First-principles data

compound & symmetry & case & theory & remark & result \\
\hline
a-Hf$_{2}$Si$_{2}$O$_{5}$N$_{2}$ & - & one He atom, most stable site in a single supercell, center 2.97 Å from the nearest unperturbed host atom, shortest guest–host distance d(He–O) = 2.98 Å, static & r2SCAN+rVV10 & a learned potential made the glass & q$_{Bader}$(He) -0.02 e; maximum displacement magnitude among the glass matrix atoms 0.01 angstrom; glass-network distortion energy ΔE$_{dist}$ 0.00 eV \\
TaN & P-62m & interstitial He, most stable site, He next to 4 Ta and 6 N & r2SCAN & - & He Bader charge -0.10 e; QTAIM atomic basin volume of He 3.8 Å^3 \\